DFT results

Crystal, Space group, Functional, Real permittivity ε′ at 633 nm, Imaginary permittivity ε″ at 633 nm
AgCd, Pm-3m, r2SCAN, -5.4, 8.5
FeRhIr4, Pmmm, r2SCAN, -23, 42
DyRu2P2, I4/mmm, r2SCAN, 4.9, 14
tetragonal Mg3Sc, P4/mmm, r2SCAN, -5.2, 15
orthorhombic Ge3NiY, Cmmm, r2SCAN, 1.8, 22
cubic CoGaNbNi, F-43m, r2SCAN, 9.0, 18
tetragonal AsPd12Sn3, P4/mmm, r2SCAN, -8.1, 35
FePd3, R-3m, r2SCAN, -9.6, 22